First-principles data

When Sc4Rh3Cu in P4/mmm, #123 is calculated with r²SCAN, the net magnetic moment μ is 0.00 μB/atom.
When Sr3GaP3 in Cmce is calculated with r²SCAN, the net magnetic moment μ is 0.00 μB/atom.
When Rb2SnP2 in Ibam is calculated with r²SCAN, the net magnetic moment μ is 0.00 μB/atom.
We ran r²SCAN on LaPd2Cu in Pnma and found that its net magnetic moment μ is 0.00 μB/atom.
When CuHgInTe3 in Cm, #8 is calculated with HSE06+D3, the net magnetic moment μ is 0.00 μB/atom.
When Cu16Zn7GeSi8S32 in Cm, #8 is calculated with r²SCANh, the net magnetic moment μ is 0.00 μB/atom.
We ran r²SCAN+rVV10 on Bi3O3S in R-3, #148 and found that its net magnetic moment μ is 0.00 μB/atom.
We ran r²SCAN on Ti6GaSb in Pm-3, #200 and found that its net magnetic moment μ is 0.00 μB/atom.